First-principles data

[r²SCAN] Sr2Pd4ZnGa3 (space group P-4m2): bulk elastic modulus = 87 GPa
[r²SCAN] orthorhombic Fe-Ga compound Fe3Ga (space group Immm): bulk elastic modulus = 158 GPa
[r²SCAN] tetragonal Co-Ir-Ga compound CoIr3Ga4 (space group I4/mmm): bulk elastic modulus = 222 GPa
[r²SCAN] orthorhombic Sr2LaCu3O7 (strontium lanthanum copper oxide) (space group Pmmm): bulk elastic modulus = 133 GPa
[r2SCAN+rVV10] triclinic C2H9N4O5P (space group P-1): bulk elastic modulus = 21 GPa
[r²SCAN] IrO2F (space group Cc): bulk elastic modulus = 80 GPa
[r²SCAN] CaYSn6 (space group P4/mmm): bulk elastic modulus = 56 GPa
[r²SCAN] hexagonal Zr-Au-Al compound ZrAu3Al2 (space group P6_3/mmc): bulk elastic modulus = 142 GPa